DFT results

- diamond cubic Si (space group Fd-3m), Al on Si's site next to Al on Si's site, charge -1, spin 1/2, about D3d symmetry, nucleus: Si with 4 Si at 2.34 to 2.36 Å, 3.89 Å from the atom with the most spin, mean of 12 alike: DD-PBE0 on HSE06 geometries (remark: the isotropic part lacks core polarization) ²⁹Si isotropic hyperfine coupling constant 1.07 MHz, anisotropic part b of the silicon-29 hyperfine interaction (where A∥ = a + 2b) 0.14 MHz